Within HISS, V_O + NH near the interface of a-SiO2 on a-InGaZnO4 (model no. 2) (depth in a-InGaZnO4 = 0.5 Å, relative to interface 2) (remark: one site in one model; the defect moves or rebonds away from this site; a lower structure may be missing; not checked against measurements) is found to have a passivation energy relative to N2 and H2 molecular reservoirs (negative = exothermic), EF at midgap of amorphous InGaZnO4 of 1.20 eV and an energy of the passivation reaction with NH3 that releases H2 (negative = exothermic), EF at midgap of amorphous InGaZnO4 of 2.42 eV.